Task: estimate the DFT (LDA) result for NiPdRh$_{4}$Ti$_{2}$ (Cmmm, #65) (remark: doubtful: it includes the strain energy of another functional's geometry).
Answer: mixing energy relative to TiRh$_{2}$Ni and TiRh$_{2}$Pd in the P4/mmm structure 2.873 meV atom⁻¹